First-principles data

PBEsol run on TaCu2In (Fm-3m) finished: D_calc = 11.67 g/cm^3, mean nearest-neighbor separation = 2.694 Å, cell parameter a = 6.220 Å, ⟨d⟩ from the Cu site to its 8 NNs = 2.694 Å
PBEsol run on AgCuGa2Te3S (Cm), +3% biaxial strain in the (001) plane, other dimensions held (remark: without LO-TO splitting) finished: highest Γ-point phonon frequency = 276 cm⁻¹
LDA run on rhombohedral NaN3 (No. 166) finished: calculated lowest direct bandgap = 4.326 eV
PBEsol run on LiCu2BiS4 (I-42m), -0.75% biaxial strain in the (001) plane finished: lowest zone-center optical phonon frequency (negative if imaginary) = 66.89 cm⁻¹
r2SCAN run on orthorhombic GdPd2In (No. 71) finished: net spin moment = 1.83 μ_B/atom
LAK run on hexagonal NbVCN (No. 187) finished: cell volume per atom = 10.6 Å³/atom
rSCAN run on hexagonal Ti2NbC2Si (No. 186) finished: density of electronic states g(E) within roughly 0.4 eV on either side of the Fermi level = 0.305 states/eV per atom
r2SCAN run on Ti2AuAg3 (P4mm) finished: density of electronic states g(E) within roughly 0.2 eV on either side of the Fermi level = 0.465 states/eV per atom, spin polarization P close to the Fermi level = 35.68 %, max. atomic spin moment ms = 0.633 μ_B
PBEsol run on rhombohedral ordered Mg0.8Zn0.2S (No. 160) finished: E_f = -1.29 eV atom⁻¹
SOGGA run on Li2BaAsP (I4mm) finished: E_f = -0.84 eV atom⁻¹
MACE-MPA-0 (machine-learned potential) run on orthorhombic Ca4NPSe (No. 63) finished: cell volume per atom = 22.9 Å³/atom
PBEsol run on SnCuP (P-62m) finished: cell volume per atom = 17.3 Å³/atom
r2SCAN+rVV10 run on hexagonal ZrSi2 (No. 180) finished: density of electronic states g(E) within roughly 0.2 eV on either side of the Fermi level = 0.398 states/eV per atom, total energy with respect to the Cmcm structure = 165.2 meV per atom
PBEsol run on ZnSbAs2 (Cm) finished: density of electronic states g(E) within roughly 0.2 eV on either side of the Fermi level = 0.371 states/eV per atom, shear modulus (VRH average) = 27.69 GPa, VRH Young's modulus = 72.79 GPa, direction-averaged ωp = 5.757 eV, mean ρ0 × λ over crystal directions = 14.41 10⁻¹⁶ Ω m², ν_VRH = 0.314
PBEsol run on rhombohedral ordered Mg0.75Zn0.25Se (No. 166) finished: effective mass of electrons = 0.26 mₑ
HISS run on Pt2AgAu (P2/m), +2% biaxial strain in the (001) plane finished: calculated Eg = 0.00 eV